Calculated properties

crystal  symmetry  theory  result
TaV2Ga  P4/mmm  r2SCAN  orbital-resolved DOS at EF for Ta 5d (eV⁻¹ per Ta atom) 0.45; orbital-resolved DOS at EF for V 3d (eV⁻¹ per V atom) 0.65; orbital-resolved DOS at EF for Ga 4s (eV⁻¹ per Ga atom) 0.022; orbital-resolved DOS at EF for Ga 4p (eV⁻¹ per Ga atom) 0.11
Na₃MnNp₂Te₆  C2/m, No. 12  r²SCAN+rVV10  cell volume per atom 31 Å³ per atom
Y2Pt4AlSn3  P-4m2  r2SCAN  mean atoms-in-molecules (AIM) charge on Y 1.80 e; mean atoms-in-molecules (AIM) charge on Pt -1.70 e; mean atoms-in-molecules (AIM) charge on Al 1.79 e; mean atoms-in-molecules (AIM) charge on Sn 0.46 e
Cs₂RbCrOF₅  Fmm2, No. 42  r²SCAN+U  cell volume per atom 19 Å³ per atom